Calculated properties

[GGA-PBE] Ga3AlP2As2 (space group #25): lattice constant a = 3.978 Å, lattice constant b = 3.979 Å, lattice constant c = 11.23 Å
[GGA-PBE] Ga5AlAs6 (space group #8): lattice constant a = 7.057 Å, lattice constant b = 12.22 Å, lattice constant c = 7.056 Å, density = 4.775 g/cm³, mean distance to the nearest neighbour = 2.491 Å, β of the conventional cell = 109.5 °